First-principles data

trigonal Al₂AsGa₃InN₅ (P3, No. 143) by GGA-PBEsol → formation enthalpy -0.59 eV atom⁻¹
monoclinic ordered Sc₀.₆In₀.₄N (C2/m, No. 12), cadmium at the indium position (Cd_In), 1 in 6 by r²SCAN → substitution energy 1.82 eV